Simulation summary

Q: What does DD-r2SCAN give for Ta on Al's site in alpha-Al2O3 in R-3c (net spin 0 μB at charge +2 and 1 μB at charge +1)?
A: The transition level above valence band (+2/+1) is 5.31 eV and the transition level below conduction band (+2/+1) is 4.84 eV.

Task: estimate the rev-vdW-DF2 result for the surface reaction CH3OH(ads) → CH3(ads) + OH(ads) on CO-covered Ir(211) (9.1 CO per nm²) (1.09 nm² of surface per periodic cell) (remark: this method missed its lab check on clean surfaces' barriers; only an estimate, as no saddle converged).
Answer: activation barrier from the adsorbed reactant 1.77 eV, reverse activation barrier from the separately adsorbed products 1.34 eV, energy of the transition state relative to the gas-phase reactant 1.14 eV and energy of the transition state less that on the clean surface, both relative to the gas 0.59 eV

Q: What does rev-vdW-DF2//r2SCAN+rVV10 give for the etch step (*Ge)2GeBr2 + Br(g) → (*Ge)GeBr3 + *Ge• (Br• breaking the Ge-Ge back bond; once the site has reacted with 1 Br2) on Ge(100)-(2×1), with one Br on each dimer atom (1.28 nm² cell) (remark: not checked against measurements; includes the strain of a crowded layer; its electronic state is in doubt; one ligand starts as a bridge to another atom; other bonds change too; without the halogen atom's spin-orbit coupling)?
A: The reaction energy (from the separated reactants to the product) is -0.74 eV.

Task: estimate the PBEsol ΔSCF on r2SCAN+rVV10 geometries result for a C atom (bonded to 3 H and C; one of 2 alike) of intact adsorbed SiH3(NEt2) on amorphous HfO2 bearing 6.7 OH groups per square nanometer (θ = 0.84 nm⁻²) (remark: not checked against measurements; one small patch, and a learned potential made the glass).
Answer: core-level C 1s binding-energy shift (relative to C bonded to 3 H and C in gaseous SiH3(NEt2)) -1.14 eV

Task: estimate the HISS result for a defect pair of a carbon-on-nitrogen substitution and a vacancy on the aluminum sublattice (C_N–V_Al) in wurtzite AlN in P63mc (total spin moment of 0 μB in the +2 charge state and 1 μB in the +1 charge state) (remark: it has rearranged away from the named sites; the same atoms are lower as another defect; one charge is never the lowest (negative U); an unsure charge correction; such values missed their lab check).
Answer: relaxation energy (charge +2, from the geometry of charge +1) 1.32 eV, Huang Rhys factor (charge +2, from the geometry of charge +1) 17, effective phonon energy (charge +2, along the +2/+1 configuration coordinate) 75 meV, relaxation energy (charge +1, from the geometry of charge +2) 1.24 eV, Huang Rhys factor (charge +1, from the geometry of charge +2) 16 and effective phonon energy (charge +1, along the +2/+1 configuration coordinate) 71 meV

Q: What does HSE06 give for a defect pair of an yttrium-on-titanium substitution and a hydrogen interstitial defect (Y_Ti–H_i) in anatase TiO2 (charge +1, spin 1/2, about Cs symmetry, nucleus: Ti with 6 O at 1.82 to 2.13 Å, 2.13 Å from the atom with the most spin) (remark: a lower, rearranged state exists)?
A: The isotropic ⁴⁷Ti hyperfine coupling a is 2.82 MHz, the axial ⁴⁷Ti hyperfine coupling b (A∥ = a + 2b) is -0.15 MHz, the quadrupole coupling eQVzz/h of ⁴⁷Ti is 28.1 MHz, the field-gradient asymmetry η is 0.56, the net spin on the atom (in its Voronoi cell) is -0.020 electrons and the net s spin on the atom (in its PAW sphere) is -0.001 electrons.

Q: What does HSE06 give for an antimony-on-silicon substitution (Sb_Si) in sinoite (Si2N2O) (total spin moment of 0 μB in the -1 charge state and 1 μB in the -2 charge state) (remark: one charge is never the lowest (negative U); the same atoms are lower as another defect; such energies were too low in their lab check)?
A: The vertical photoionization energy (electron release from charge -2) is 2.48 eV and the vertical emission energy if radiative (hole capture at charge -2) is 4.11 eV.

Q: What does HSE06 on r2SCAN geometries give for an O atom (bonded to 1 Ga and 2 Zn; 2.87 Å from the defect) at an O vacancy (charge 0; the missing O was bonded to 2 Ga and 2 Zn; nearest metals Ga at 1.6 Å, Ga at 1.8 Å, Zn at 2.5 Å, Zn at 2.6 Å and Zn at 2.8 Å) in amorphous GaZnO_x (Ga/Zn = 2/1) (remark: such values missed their lab check; a learned potential made the glass)?
A: The quadrupole coupling C_Q of ¹⁷O is 5.50 MHz.

Q: What does RPBE give for Ni solute at the Σ9 (221)[1-10] STGB in fcc Rh (boundary loaded with 1.15 solute atoms per nm²) (remark: the same calculation in r2SCAN missed its lab check)?
A: The segregation energy from its most stable site in bulk Rh (negative if bound) (most stable site) is -0.10 eV.

Task: estimate the r2SCAN+rVV10 result for the reaction S-S + CH3OH → S-OCH3 + H-S of one molecule with one S-S bond in amorphous GeS2 network (at one 2.06 Å bond picked as typical, with the attacked S bonded to 1 S and 1 Ge, and the leaving S to 2 S at an angle of 107° to the bond, in the product) (remark: a learned potential made the glass).
Answer: Bader charge of the attacked S 0.22 e, Bader charge of the leaving S 0.00 e, Bader charge of the molecule's O -1.08 e and Bader charge of the transferred H 0.04 e

Q: What does G0W0@ωB97X-D3(BJ)//ωB97X-D3(BJ) give for gaseous TiCl3(acac) (name: (acetylacetonato)trichlorotitanium) (remark: not checked against measurements)?
A: The binding energy of occupied level 7 (counted from the highest, with levels of like energy grouped) is 12.0 eV, the binding energy of occupied level 8 (counted from the highest, with levels of like energy grouped) is 12.4 eV, the binding energy of occupied level 9 (counted from the highest, with levels of like energy grouped) is 12.4 eV, the binding energy of occupied level 10 (counted from the highest, with levels of like energy grouped) is 12.7 eV, the binding energy of occupied level 11 (counted from the highest, with levels of like energy grouped) is 12.8 eV and the binding energy of occupied level 12 (counted from the highest, with levels of like energy grouped) is 13.6 eV.

Q: What does r2SCAN+rVV10 give for the etch step (*Ge)(*Si)Ge(OH)2 + H2O(g) → (*Ge)Ge(OH)3 + *SiH (H2O breaking the Ge-Si back bond; once the site has reacted with 1 H2O) on H-terminated Si0.5Ge0.5(100)-(2×1) with one H per dimer atom (the Ge atom with initial neighbours O 1.79 Å, O 1.80 Å, Si 2.40 Å, Ge 2.44 Å, cleaving its 2.40 Å bond, 1.22 nm² slab cell) (remark: one random arrangement of the alloy; so low a frequency is only rough)?
A: The lower bound on the transition state's imaginary frequency is 44 cm-1.